Calculated properties

compound & symmetry & functional & density of states within about 0.2 eV of the Fermi level [states/eV per atom] \\
\hline
Ag5 Cd4 & I4/mmm & r2SCAN & 0.252 \\